Computed values

NaCaSiO3(OH) (P21, monoclinic), n-type conduction; HSE06 + spin-orbit coupling; thermoelectric power at 900 K and a carrier density of 1e+18 cm⁻³: -539 uV/K; thermoelectric power at 900 K and a carrier density of 1e+19 cm⁻³: -342 uV/K; thermoelectric power at 900 K and a carrier density of 1e+20 cm⁻³: -160 uV/K
trirutile-type magnesium tantalate, n-type conduction; HSE06 + spin-orbit coupling; thermoelectric power at 900 K and a carrier density of 1e+18 cm⁻³: -760 uV/K; thermoelectric power at 900 K and a carrier density of 1e+19 cm⁻³: -561 uV/K; thermoelectric power at 900 K and a carrier density of 1e+20 cm⁻³: -363 uV/K; thermoelectric power at 900 K and a carrier density of 1e+21 cm⁻³: -164 uV/K
Ag2MgGaF7 (Imma, orthorhombic), p-type conduction; r2SCAN + spin-orbit coupling (remark: The holes are so heavy that they may hop rather than move in bands, which the calculation assumes); thermoelectric power at 900 K and a carrier density of 1e+18 cm⁻³: 875 uV/K; thermoelectric power at 900 K and a carrier density of 1e+19 cm⁻³: 677 uV/K; thermoelectric power at 900 K and a carrier density of 1e+20 cm⁻³: 478 uV/K; thermoelectric power at 900 K and a carrier density of 1e+21 cm⁻³: 278 uV/K
CuAl(SO4)2 (C2/m, monoclinic), n-type conduction; HSE06 + spin-orbit coupling; thermoelectric power at 900 K and a carrier density of 1e+18 cm⁻³: -573 uV/K; thermoelectric power at 900 K and a carrier density of 1e+19 cm⁻³: -376 uV/K; thermoelectric power at 900 K and a carrier density of 1e+20 cm⁻³: -189 uV/K
AgCd2GaO4 (I-42m, tetragonal), n-type conduction; r2SCAN + spin-orbit coupling (remark: The undoped crystal's own electrons and holes change the coefficient by 10 μV/K or more up to 10¹⁹ per cm³ at 300 K, up to 10¹⁹ at 600 K and up to 10²⁰ at 900 K, and the second set's often at heavier doping and lower temperature too. Those values hang on the overlap, and on giving electrons and holes the same relaxation time. r2SCAN can close a real gap. HSE06 gives these bands a gap of 1.07 eV); thermoelectric power at 900 K and a carrier density of 1e+18 cm⁻³: -66 uV/K; thermoelectric power at 900 K and a carrier density of 1e+19 cm⁻³: -67 uV/K; thermoelectric power at 900 K and a carrier density of 1e+20 cm⁻³: -72 uV/K
Ca2(SO3)(SO4) (P-1), holes; HSE06 + spin-orbit coupling (remark: The holes are so heavy that they may hop rather than move in bands, which the calculation assumes); thermoelectric power at 900 K and a carrier density of 1e+18 cm⁻³: 785 uV/K; thermoelectric power at 900 K and a carrier density of 1e+19 cm⁻³: 587 uV/K; thermoelectric power at 900 K and a carrier density of 1e+20 cm⁻³: 388 uV/K; thermoelectric power at 900 K and a carrier density of 1e+21 cm⁻³: 189 uV/K
Y2SeS2 (Immm, orthorhombic), n-type conduction; HSE06 + spin-orbit coupling; thermoelectric power at 900 K and a carrier density of 1e+18 cm⁻³: -592 uV/K; thermoelectric power at 900 K and a carrier density of 1e+19 cm⁻³: -396 uV/K; thermoelectric power at 900 K and a carrier density of 1e+20 cm⁻³: -214 uV/K; thermoelectric power at 900 K and a carrier density of 1e+21 cm⁻³: -105 uV/K
TiS5 (Cmcm, orthorhombic), p-type conduction; r2SCAN + spin-orbit coupling (remark: The undoped crystal's own electrons and holes change the coefficient by 10 μV/K or more up to 10¹⁹ per cm³ at 300 K, up to 10¹⁹ at 600 K and up to 10²⁰ at 900 K, and the second set's often at heavier doping and lower temperature too. Those values, of which some even have their sign reversed, hang on the gap, and on giving electrons and holes the same relaxation time. r2SCAN usually makes a gap too narrow. HSE06 gives these bands a gap of 0.06 eV); thermoelectric power at 900 K and a carrier density of 1e+18 cm⁻³: -6 uV/K; thermoelectric power at 900 K and a carrier density of 1e+19 cm⁻³: 8 uV/K; thermoelectric power at 900 K and a carrier density of 1e+20 cm⁻³: 78 uV/K
Li2C6H4O8S2·2H2O (P-1, triclinic), n-type conduction; HSE06 + spin-orbit coupling (remark: The electrons are so heavy that they may hop rather than move in bands, which the calculation assumes); thermoelectric power at 900 K and a carrier density of 1e+18 cm⁻³: -753 uV/K; thermoelectric power at 900 K and a carrier density of 1e+19 cm⁻³: -555 uV/K; thermoelectric power at 900 K and a carrier density of 1e+20 cm⁻³: -356 uV/K; thermoelectric power at 900 K and a carrier density of 1e+21 cm⁻³: -149 uV/K
Ag2CdSiTe3S (Cm, monoclinic), n-type conduction; r2SCAN + spin-orbit coupling (remark: The undoped crystal's own electrons and holes change the coefficient by 10 μV/K or more up to 10¹⁸ per cm³ at 900 K, and the second set's often at heavier doping and lower temperature too. Those values hang on the gap, and on giving electrons and holes the same relaxation time. r2SCAN usually makes a gap too narrow. HSE06 gives these bands a gap of 1.13 eV); thermoelectric power at 900 K and a carrier density of 1e+18 cm⁻³: -376 uV/K; thermoelectric power at 900 K and a carrier density of 1e+19 cm⁻³: -260 uV/K; thermoelectric power at 900 K and a carrier density of 1e+20 cm⁻³: -141 uV/K
BaAgNbS4 (P21/m, monoclinic), n-type conduction; r2SCAN + spin-orbit coupling; thermoelectric power at 900 K and a carrier density of 1e+18 cm⁻³: -812 uV/K; thermoelectric power at 900 K and a carrier density of 1e+19 cm⁻³: -614 uV/K; thermoelectric power at 900 K and a carrier density of 1e+20 cm⁻³: -416 uV/K; thermoelectric power at 900 K and a carrier density of 1e+21 cm⁻³: -218 uV/K
lithium nitridotungstate (P42/nmc, tetragonal), p-type conduction; r2SCAN + spin-orbit coupling; thermoelectric power at 900 K and a carrier density of 1e+18 cm⁻³: 792 uV/K; thermoelectric power at 900 K and a carrier density of 1e+19 cm⁻³: 594 uV/K; thermoelectric power at 900 K and a carrier density of 1e+20 cm⁻³: 397 uV/K; thermoelectric power at 900 K and a carrier density of 1e+21 cm⁻³: 211 uV/K